Formula  Space group  Case  Theory  Remark  Work function [eV]
CoIr  I41/amd  (001) facet, 3.7 Å film  r²SCAN  doubtful  4.97